Simulation summary

In7SbSe20 (Cm), anion: Se; r2SCAN+rVV10; reaction energy for hydrolysis to H2Se: 0.17 eV per H₂O
Ca12Fe8Zr8GeSi3O48 (I-4); r2SCAN+U; enthalpy of formation: -3.1 eV per atom
schafarzikite-type zinc antimonite; hybrid DFT (HSE06); calculated band gap: 3.7 eV
Ca2CuGe (Amm2); DFT (r2SCAN); D_calc: 3.66 g/cm3; formation energy with respect to competing phases: 112 meV/atom; atomization energy per atom: 3.42 eV per atom; density of states at the Fermi level: 0.50 per eV per atom